Q: What does r2SCAN+rVV10 give for HfNiCuIn in F-43m?
A: The formation energy is -0.36 eV/atom.

Task: estimate the rev-vdW-DF2 result for Ag2S3 in Fdd2 (remark: doubtful: it includes the strain energy of another functional's geometry).
Answer: formation energy -0.07 eV/atom

Task: estimate the MS1 result for Pt2Zn2Sn in P-3m1.
Answer: formation energy -0.41 eV/atom

Task: estimate the PET-OMat-S (machine-learned potential) result for orthorhombic LaAuZn$_2$Sn in Imm2.
Answer: formation energy -0.53 eV/atom